Q: What does HSE06 ΔSCF give for an As atom (bonded to 1 Al at 2.33 Å and 2 Ga at 2.38 to 2.41 Å; 3.8 Å from the defect's centre; 1.1 Å into the GaAs from the interface) at an As dangling bond (backed by two Ga) (charge -1; 0.5 Å into the GaAs from the interface) in a stack of Al2O3 on As-terminated GaAs(001) (remark: atoms' shifts narrowly missed their lab check; one small model of the interface)?
A: The As 3d chemical shift relative to the same atom in the absence of the defect is -0.32 eV.

Task: estimate the r2SCAN ΔSCF result for a complex of a vacancy on the arsenic sublattice and tin substituting for indium in CuAu-type InGaAs2 (In and Ga in alternate (001) planes (the real alloy is mostly random), charge 0, atom: As with 2 Ga at 2.49 to 2.50 Å, 1 In at 2.65 Å and 1 Sn at 2.73 Å, 2.7 Å from the defect) (remark: such values missed their lab check; one k-point can split like atoms by about 0.3 eV).
Answer: As 3d core-electron binding energy shift (ΔCEBE) relative to the pristine lattice 0.07 eV, initial-state contribution to the As 3d core-level shift relative to the perfect crystal 0.17 eV and core-hole screening component of the arsenic 3d XPS chemical shift vs. the defect-free crystal -0.10 eV

Q: What does r2SCAN ΔSCF give for a complex of tin substituting for gallium and beryllium substituting for gallium in zinc-blende GaAs (space group F-43m, No. 216) (charge 0, atom: As with 1 Be at 2.30 Å, 2 Ga at 2.46 Å and 1 Sn at 2.60 Å, 2.3 Å from the defect) (remark: such values missed their lab check; one k-point can split like atoms by about 0.3 eV)?
A: The As 3d core-electron binding energy shift (ΔCEBE) relative to the pristine lattice is 0.06 eV, the initial-state contribution to the As 3d core-level shift relative to the perfect crystal is 0.07 eV and the core-hole screening component of the arsenic 3d XPS chemical shift vs. the defect-free crystal is -0.01 eV.

Task: estimate the HSE06 ΔSCF on r2SCAN geometries result for copper substituting for boron in cubic BAs (space group F-43m, No. 216) (charge -2, atom: As with 3 B at 2.05 Å and 1 Cu at 2.21 Å, 2.2 Å from the defect) (remark: such values missed their lab check; one k-point can split like atoms by about 0.3 eV).
Answer: As 3d core-electron binding energy shift (ΔCEBE) relative to the pristine lattice -1.88 eV

Task: estimate the HSE06 ΔSCF on r2SCAN geometries result for a complex of phosphorus substituting for silicon and arsenic substituting for silicon in 4H-SiC (4H polytype, charge 0, on the Si site with 4 C at 1.88 to 1.89 Å and the Si site with 4 C at 1.89 to 1.90 Å, atom: As with 4 C at 1.97 to 2.48 Å, part of the defect) (remark: such values missed their lab check).
Answer: ΔEB(As 3d) relative to As_Si (q = +1) -2.16 eV